Simulation summary

With r2SCAN+rVV10, we obtain for the etch step *ZrF4 + HF(g) → *ZrF4-F + H (on 1 O) (HF splitting its H-F bond) on fluorinated monoclinic ZrO2(-111), with 18.0 F per nm² (at a site with one Zr that starts bonded to O at 1.97, O at 1.99, O at 2.24, F at 2.02, F at 2.07, F at 2.16 and F at 2.36 Å, 1.33 nm² cell) (remark: the surface is metastable, as it has a lower form; charges from the smooth valence density) a net Bader charge on the Zr atom involved in the reaction at the transition state of 2.80 e, a net Bader charge on the O atom involved in the reaction at the transition state of -1.36 e, a net Bader charge on the F atom involved in the reaction at the transition state of -0.69 e and a net Bader charge on the H atom involved in the reaction at the transition state of 0.70 e.